Formula	Case	Theory	Remark	Result
the reaction Ru(Me-amd)(CO)* → Ru(CO)* + Me-amd* on Ru/Si-terminated CsCl-type RuSi(110)	Me-amd: N,N'-dimethylacetamidinate	optB88-vdW//rev-vdW-DF2	the same calculation in rev-vdW-DF2 missed its lab check	activation energy (E$_{a}$) relative to the adsorbed reactant state 0.79 eV
the Ti adatom on Al/Ti-terminated Cmmm Al2Ti(010)	ideal cut, lowest-energy termination, with the a axis shorter than b	DFT (PBEsol)	not checked against measurements; its lowest form is Ti on Al's site plus Al adatom; uses lower magnetic states in which it wasn't relaxed	effective energy of formation at 300 °C with respect to the bulk stoichiometric crystal 2.41 eV